{"compound": "a-SiCN:H with 39 at.% H (modeled as Si36N22C28H54)", "system": "reaction Si-H + CH3OH → Si-OCH3 + H2 of one molecule with one Si-H bond, at one 1.5 Å bond picked as typical, with the attacked Si bonded to 1 H, 1 N and 2 C, and the leaving H to 1 Si, in the product", "method": "r2SCAN+rVV10", "remark": "the glass is a bond-switching model", "Bader effective charge of the Si being attacked [e]": 2.92, "Bader charge on the O atom of the molecule [e]": -1.40}
{"compound": "amorphous SiO2 with one OH group to six Si (modelled as Si36O75H6)", "system": "reaction Si-OH + NH3 → Si-NH2 + H2O of one molecule with one Si-OH bond, at one 1.62 Å bond picked for a low product, with the attacked Si bonded to 4 O, and the leaving O to 1 H and 1 Si at an angle of 114° to the bond, at the transition state", "method": "r2SCAN+rVV10", "remark": "the glass is a bond-switching model; the highest of 2 saddles", "Bader effective charge of the Si being attacked [e]": 3.23, "atoms-in-molecules (AIM) net charge of the leaving oxygen [e]": -1.42, "Bader charge on the N atom of the molecule [e]": -1.52, "net atomic charge of the transferred H from Bader analysis [e]": 0.63}
{"compound": "organosilicate glass (SiCOH) with CH3/Si = 1/3 (Si30C10O55H30 model)", "system": "reaction Si-CH3 + H2 → Si-H + CH4 of one molecule with one Si-CH3 bond, saddle-point configuration for scission of one 1.84 Å bond selected as typical, 3 O and 1 C on the attacked Si, 3 H and 1 Si on the outgoing C, whose other bonds start at 111°, 111° and 111° to it", "method": "r2SCAN+rVV10", "remark": "the glass is a bond-switching model; other bonds change too", "Bader effective charge of the Si being attacked [e]": 3.19, "atoms-in-molecules (AIM) net charge of the leaving carbon [e]": -0.49, "QTAIM charge of the molecule's attacking H atom [e]": -0.51, "net atomic charge of the transferred H from Bader analysis [e]": 0.12}
{"compound": "amorphous SiN:H containing 20 at.% hydrogen (modeled as Si44N62H26)", "system": "reaction Si-N + H2O → Si-OH + H-N of one molecule with one Si-N bond, for one 1.71 Å Si–N linkage taken as typical, its target Si having 4 bonds to N and its leaving N bridging 3 Si at 111° and 131° to the linkage, computed before adding the molecule", "method": "r2SCAN+rVV10", "remark": "the glass is a bond-switching model", "Bader effective charge of the Si being attacked [e]": 3.09, "atoms-in-molecules (AIM) net charge of the leaving nitrogen [e]": -2.32}
{"compound": "Si40C44H60 model of a-SiC:H at 42 at% H", "system": "reaction Si-H + H2O → Si-OH + H2 of one molecule with one Si-H bond, at one 1.49 Å bond picked for a low product, with the attacked Si bonded to 1 H and 3 C, and the leaving H to 1 Si, in the product", "method": "r2SCAN+rVV10", "remark": "the glass is a bond-switching model", "Bader effective charge of the Si being attacked [e]": 2.91, "Bader charge on the O atom of the molecule [e]": -1.47}
{"compound": "non-crystalline Y2Si2O7", "system": "reaction Si-O + H2O → Si-OH + H-O of one molecule with one Si-O bond, at one 1.62 Å bond picked for a low transition state, with the attacked Si bonded to 4 O, and the leaving O to 1 Si and 2 Y at angles of 94° and 126° to the bond, before the molecule comes", "method": "r2SCAN+rVV10", "remark": "a learned potential made the glass", "Bader effective charge of the Si being attacked [e]": 3.22, "atoms-in-molecules (AIM) net charge of the leaving oxygen [e]": -1.57}
{"compound": "amorphous SiOₓ with x = 1.75 (modelled as Si40O70)", "system": "reaction Si-Si + HF → Si-F + H-Si of one molecule with one Si-Si bond, at one 2.35 Å bond picked for a low product, with the attacked Si bonded to 3 O and 1 Si, and the leaving Si to 3 O and 1 Si at angles of 106°, 111° and 113° to the bond, in the product", "method": "r2SCAN+rVV10", "remark": "the glass is a bond-switching model", "Bader effective charge of the Si being attacked [e]": 3.28, "atoms-in-molecules (AIM) net charge of the leaving silicon [e]": 3.12, "Bader charge on the F atom of the molecule [e]": -0.86, "net atomic charge of the transferred H from Bader analysis [e]": -0.67}
{"compound": "porous organosilicate glass (SiCOH) with two methyl groups to three Si (modelled as Si27C18O45H54)", "system": "reaction Si-CH3 + HCl → Si-Cl + CH4 of one molecule with one Si-CH3 bond, at one 1.84 Å bond picked for a low transition state, with the attacked Si bonded to O at 1.61, O at 1.63, O at 1.63 and C at 1.84 Å, and the leaving C to 3 H and 1 Si at angles of 111°, 111° and 112° to the bond, at the transition state", "method": "r2SCAN+rVV10", "remark": "the glass is a bond-switching model", "Bader effective charge of the Si being attacked [e]": 3.16, "atoms-in-molecules (AIM) net charge of the leaving carbon [e]": -0.41, "Bader charge on the Cl atom of the molecule [e]": -0.71, "net atomic charge of the transferred H from Bader analysis [e]": 0.11}
{"compound": "non-crystalline HfSiO4", "system": "reaction Si-O + H2O → Si-OH + H-O of one molecule with one Si-O bond, in the activated complex for reaction at Si in 4-fold O coordination, cleaving a typical 1.62 Å bond to O that links 2 Si at an angle of 140°", "method": "r2SCAN+rVV10", "remark": "a learned potential made the glass; the highest of 2 saddles", "Bader effective charge of the Si being attacked [e]": 3.26, "atoms-in-molecules (AIM) net charge of the leaving oxygen [e]": -1.54, "Bader charge on the O atom of the molecule [e]": -1.47, "net atomic charge of the transferred H from Bader analysis [e]": 0.69}
{"compound": "non-crystalline La2Si2O7", "system": "reaction Si-O + H2O → Si-OH + H-O of one molecule with one Si-O bond, at one 1.59 Å bond picked for a low transition state, with the attacked Si bonded to 4 O, and the leaving O to 1 Si and 2 La at angles of 105° and 141° to the bond, before the molecule comes", "method": "r2SCAN+rVV10", "remark": "a learned potential made the glass", "Bader effective charge of the Si being attacked [e]": 3.21, "atoms-in-molecules (AIM) net charge of the leaving oxygen [e]": -1.53}
{"compound": "amorphous silicon oxycarbide with 9% C and no H (modelled as Si42C10O64)", "system": "reaction Si-O + HCl → Si-Cl + H-O of one molecule with one Si-O bond, at one 1.68 Å bond picked for a low product, with the attacked Si bonded to 3 O and 1 C, and the leaving O to 2 Si at an angle of 125° to the bond, in the product", "method": "r2SCAN+rVV10", "remark": "the glass is a bond-switching model", "Bader effective charge of the Si being attacked [e]": 3.04, "atoms-in-molecules (AIM) net charge of the leaving oxygen [e]": -1.46, "Bader charge on the Cl atom of the molecule [e]": -0.73, "net atomic charge of the transferred H from Bader analysis [e]": 0.64}
{"compound": "fluorinated silicate glass (SiOF) containing 7 at.% F (Si36F8O68 cell)", "system": "reaction Si-F + H2O → Si-OH + HF of one molecule with one Si-F bond, at one 1.58 Å bond picked as typical, with the attacked Si bonded to F at 1.58, O at 1.60, O at 1.62 and O at 1.62 Å, and the leaving F to 1 Si, before the molecule comes", "method": "r2SCAN+rVV10", "remark": "the glass is a bond-switching model", "Bader effective charge of the Si being attacked [e]": 3.28, "atoms-in-molecules (AIM) net charge of the leaving fluorine [e]": -0.84}